First-principles data

HSE06 hybrid DFT gives the (010) surface of K2CuNbS4 (space group Fddd) (ending in 2 S over K2CuNb, from the bulk band edges) an electron affinity of 3.1 eV.

HSE06 hybrid DFT gives the (10-17) facet of SrCaSeS (space group R3m) (outermost layer a half-occupied layer of Se, subsurface Sr, from the bulk band edges) an ionization potential of 5.7 eV.

r²SCAN+rVV10 with HSE06 band edges predicts that Cr at the Cu position (Cr_Cu) in BaCu2GeSe4 (space group P3_121) (in the growth environment that most promotes this defect) has a formation energy with Fermi level in mid gap of 1.46 eV.

HSE06 hybrid DFT gives bismuth triselenide (space group Pnma) a calculated layer band gap of 1.74 eV.

r2SCAN meta-GGA gives the (110) facet of YScAl4 (space group F-43m) (outermost layer a half-occupied layer of Al, subsurface YScAl2) a work function of 4.1 eV.

r2SCAN meta-GGA predicts that the (111) facet of Ca2ZrO4 (space group Pbam) (outermost layer 2 O, subsurface CaO, from the bulk band edges) has an ionization potential of 5.3 eV.

r2SCAN meta-GGA predicts that the (100) facet of silver(I) tellurite (space group P2_1/c) (outermost layer Ag2O, subsurface TeO) has a surface energy of 0.3 J/m².

r²SCAN with HSE06 band edges gives a H interstitial (H_i) in Cu2P7 (space group C2/m) (remark: further charges may be stable) a zero phonon line (hole capture at charge -1) of 0.68 eV, a relaxation energy (hole capture at charge -1) of 0.10 eV, an emission peak if radiative (hole capture at charge -1) of 0.58 eV and an emission width at 300 K (hole capture at charge -1) of 0.21 eV.

r²SCAN with HSE06 band edges gives Tm at the Y position (Tm_Y) in yttrium(III) fluoride (space group P6_3/m) (in the growth environment that most promotes this defect) a formation energy with Fermi level at valence band top (charge 0) of 0.20 eV.

r²SCAN+U gives a neutral Fe vacancy in FeB4O7 (space group P21/m) (Fe-rich) a formation energy of 3.4 eV.

r2SCAN meta-GGA gives the (110) facet of ScIn(AsO4)2 (space group I-4m2) (outermost layer 2 O, subsurface ScAs, from the bulk band edges) an ionization potential of 8.7 eV.

r²SCAN with HSE06 band edges gives N at the O position (N_O) in lead(II) tellurite (space group P4_1) (4a site, fractional coordinates 0.06, 0.88, 0.95, growth limit where the defect forms most readily) a formation energy with Fermi level in mid gap of 3.21 eV.

r²SCAN+rVV10 predicts that a neutral vacant N site (Va_N) in C4H4O2N2 (space group P-1) (2i, frac. coords. 0.26 0.95 0.67, μ_N at the N-rich limit) has a formation energy of 0.5 eV.

r²SCAN with HSE06 band edges gives F at the O position (F_O) in hafnium zirconate (space group P-4m2) (Wyckoff position 2g (0, 0.5, 0.2), chemical potential limit giving the lowest defect formation energy) (remark: further charges may be stable) a formation energy with Fermi level in mid gap of -1.61 eV.

r²SCAN with HSE06 band edges gives F at the O position (F_O) in Hf7TiO16 (space group P1) (Wyckoff site 1a, x = 0.35, y = 0.71, z = 0.39) (remark: further charges may be stable) a zero phonon line (hole capture at charge 0) of 3.72 eV, a relaxation energy (hole capture at charge 0) of 0.80 eV, a mean phonon energy (hole capture at charge 0) of 70 meV, a lower bound on the Huang Rhys factor (hole capture at charge 0) of 11.3, a classical barrier to nonradiative capture (hole capture at charge 0) of 2.68 eV and an emission peak if radiative (hole capture at charge 0) of 2.92 eV.

r²SCAN with HSE06 band edges predicts that Al at the Zn position (Al_Zn) in BaZn3V2O8(OH)2 (space group R-3m) (remark: further charges may be stable; By its imaginary polar vibration the perfect crystal would distort at 0 K, and these numbers are for the undistorted form) has an emission width at 300 K (hole capture at charge 0) of 0.76 eV.

r2SCAN meta-GGA predicts that the complex formed by Li at the Ga position and Sn at the Ga position (Li_Ga–Sn_Ga) in wurtzite gallium mononitride has a transition level above valence band (+1/0) of -0.11 eV and a transition level above valence band (0/-1) of 0.38 eV.

r²SCAN with HSE06 band edges gives F vacancy in Na3Sn2ClF6 (space group R-3c) (in the growth that favours it most) a formation energy with Fermi level in mid gap of 0.75 eV.

DD-RSH-CAM gives S vacancy in Cd3TeS2 (space group Fdd2) (site 8a at 0 0 0.14) (remark: further charges may be stable) a transition level above valence band (+2/0) of 1.26 eV and a transition level below conduction band (+2/0) of 0.83 eV.

r²SCAN with HSE06 band edges predicts that a Lu self-interstitial (Lu_i) in lutetium molybdate (space group Pbcn) (in the growth environment that most promotes this defect) has a formation energy with Fermi level at valence band top (charge +3) of -7.52 eV, a formation energy with Fermi level at valence band top (charge +2) of -4.18 eV, a formation energy with Fermi level at valence band top (charge +1) of 0.04 eV and a formation energy with Fermi level at valence band top (charge 0) of 4.80 eV.

r²SCAN with HSE06 band edges predicts that Cr at the Al position (Cr_Al) in wurtzite aluminium nitride has a zero phonon line (hole capture at charge 0) of 2.90 eV, a relaxation energy (hole capture at charge 0) of 0.76 eV, a mean phonon energy (hole capture at charge 0) of 83 meV, a lower bound on the Huang Rhys factor (hole capture at charge 0) of 9.2, a classical barrier to nonradiative capture (hole capture at charge 0) of 1.49 eV and an emission peak if radiative (hole capture at charge 0) of 2.13 eV.

r2SCAN meta-GGA predicts that the (110) facet of pyrite-type zinc diselenide (space group Pa-3) (outermost layer Se, subsurface Zn2Se2, from the bulk band edges) has an electron affinity of 4.0 eV.

r2SCAN meta-GGA predicts that the (213) facet of PrPS4 (space group I4_1/acd) (outermost layer S (out of PS), subsurface 2 S (out of Pr2S2), S (out of 3 S), 2 S (out of 3 S), 2 Pr (out of Pr2S2), P (out of PS) and P3S3) has an outer atoms move out from slab middle (S) of -0.43 Å.

r2SCAN meta-GGA predicts that a configurationally random alloy of BP1−xAsx (x = 0.892) (space group F-43m) has a volume of 13 Å³ per atom.

r2SCAN meta-GGA predicts that a dilute solid solution of rhodium in fcc aluminium (remark: it replaces Al) has a heat of solution from its element of -2.15 eV, a heat of solution at saturation of 0.70 eV, a change of volume of -6.9 Å³ per solute atom and a strongest binding with a neighbouring vacancy of 0.00 eV.

HSE06 hybrid DFT gives interstitial H in Sr3SiO (space group Pnma) a transition level above valence band (+1/-1) of 0.57 eV and a transition level below conduction band (+1/-1) of 0.13 eV.

HSE06 hybrid DFT gives the (110) facet of Mg3NF3 (space group Pm-3m) (outermost layer a half-occupied layer of Mg2F2, subsurface MgNF, from the bulk band edges) an ionization potential of 4.4 eV.

r2SCAN meta-GGA predicts that a neutral vacant F site (Va_F) in iridium(IV) fluoride (space group P2_12_12_1) (Wyckoff position 4a at (0.03, 0.86, 0.74), F-rich limit) (remark: Another defect let the crystal relax to a form that is 10 meV per atom lower, so the crystal is unstable at 0 K, and these numbers are for the undistorted form) has a formation energy of 3.1 eV.

r²SCAN with HSE06 band edges predicts that a H interstitial (H_i) in Cd3O2S (space group Cc) (in the growth environment that most promotes this defect) has a formation energy with Fermi level at valence band top (charge +1) of -1.18 eV and a formation energy with Fermi level at valence band top (charge 0) of -0.05 eV.

r²SCAN+rVV10 gives the (100) facet of Cu2HgGeTe2Se2 (space group C2) (outermost layer a half-occupied layer of Cu, subsurface Te) a tensile surface stress averaged over directions of 0.3 N/m.

r²SCAN with HSE06 band edges predicts that a vacant Sr site (Va_Sr) in Sr3CaHf4O12 (space group Pm) (Wyckoff position 1b at (0.5, 0.5, 0.44)) has an emission width at 300 K (electron capture at charge -1) of 0.67 eV.

r²SCAN+rVV10 predicts that FeVSe4 (space group Cm) has a layer net moment of 0.80 μB per formula unit, a layer thickness between outermost nuclei of 3.35 Å, a layer spacing in the crystal of 6.03 Å and a shortest contact between layers of 3.53 Å.